intermetallic ScAgZnAl (F-43m), gallium at the aluminum position, 1 in 8; DFT-PBEsol; substitutional energy: 0.15 eV
copper niobium oxide (Cu3Nb2O8) (P-1), tungsten at the niobium position, 1 in 4; SOGGA11 (remark: not the ground state; doubtful: it includes the strain energy of another functional's geometry); substitutional energy: 1.27 eV
Ga2Se2Te (I41md), bismuth at the tellurium position, 1 in 6; DFT-HSE06; substitutional energy: 1.30 eV
As3Ga7InP5 (Pm), nitrogen at the phosphorus position (site 1 of 5), 1 in 10; DFT-HSE06; substitutional energy: 1.88 eV
scheelite-type calcium molybdenum oxide (I41/a), gallium at the molybdenum position, 1 in 4; optB88-vdW (remark: doubtful: it includes the strain energy of another functional's geometry); substitutional energy: 7.98 eV
AsIn2Sb (P1), tin at the antimony position (site 1 of 2), 1 in 8; AM05 (remark: doubtful: it includes the strain energy of another functional's geometry); substitutional energy: 0.85 eV
barium strontium tin selenide (BaSrSn2Se4) (P2/m), phosphorus at the selenium position (next to 1 Ba, 3 Sn and 2 Sr), 1 in 16; DFT-HSE06 (remark: doubtful: it includes the strain energy of another functional's geometry); substitutional energy: 2.26 eV
magnesium cadmium zinc sulfide (Mg2Cd2ZnS5) (Cm), silver at the zinc position, 1 in 5; r2SCAN+D4 (remark: doubtful: it includes the strain energy of another functional's geometry); substitutional energy: 2.66 eV
sodium silver chloride (NaAg2Cl3) (I4/mmm), iodine at the chlorine position (next to 5 Ag and 1 Na), 1 in 15; SCAN (remark: doubtful: it includes the strain energy of another functional's geometry); substitutional energy: 0.68 eV
CaTeO4 (P2/c), Sb substituting for Ca, 1 in 8; DFT-PBEsol (remark: doubtful: two programs disagree under PBEsol); substitutional energy: 5.38 eV
intermetallic V3Mo (Fm-3m), niobium at the molybdenum position, 1 in 8; PET-OMAD-S (machine-learned potential); substitutional energy: 0.49 eV
Al2In3PSb4 (R3m), tin at the antimony position (site 2 of 4), 1 in 16; vdW-DF2 (remark: doubtful: it includes the strain energy of another functional's geometry); substitutional energy: 0.57 eV